At the HSE06 level, rock-salt cadmium sulphide in Fm-3m, No. 225 shows a calculated band-gap energy of 1.23 eV. Measurements on CdS (greenockite, P63mc) find a band gap of 2.4 eV. At the HSE06 level, PdGa2S4 in C2/m shows a calculated band-gap energy of 0.00 eV. According to HSE06, Y2NiAg in Amm2 has a calculated band-gap energy of 0.00 eV. According to HISS, AgCdCuGeTe4 in I-4, No. 82 has a calculated band-gap energy of 0.99 eV. According to TM, SrLuO4 (strontium lutetium oxide) in Cm, No. 8 (remark: doubtful: a missing or small moment may come from starting with too little spin, or none) has a calculated band-gap energy of 0.00 eV. According to DD-r²SCANH, MgS3Te2Zn4 in Imm2, No. 44 has a calculated band-gap energy of 2.40 eV. At the r²SCAN level, the Nb-Ni compound NbNi2 in Immm, No. 71 (+3.6% isotropic strain within the (001) plane) shows a calculated band-gap energy of 0.00 eV. According to HSEsol+SOC, the Sr-Ag-In compound Sr2Ag3In in Cm, No. 8 (at 1 GPa) has a calculated band-gap energy of 0.00 eV.